Crystal  System  Functional  Remark  Isotropic hyperfine parameter a(⁶⁹Ga) [MHz]  Ga-69 dipolar hyperfine constant A_dip (A∥ = A_iso + 2A_dip) [MHz]
GaN  V_Ga–F_N pair, charge +1, spin 1, about Cs symmetry, nucleus: Ga with 4 N at 1.92 to 1.95 Å, 1.92 Å from the atom with the most spin, mean of 2 alike  hybrid DFT (HSE06)  the ground state is unsure; the isotropic part lacks core polarization  -52.2  -0.45